DFT results

With r²SCAN, we obtain for a (0001) film of Mn$_{3}$Sn (t ≈ 8 Å, outermost Mn atoms replaced with Fe) (remark: doubtful) a work function of 4.55 eV.
Calculations on a (11$\bar{2}$0) slab of trigonal NbWCN in No. 156 (t$_{film}$ = 4.4 Å) with GGA-PBEsol yield a work function of 4.19 eV.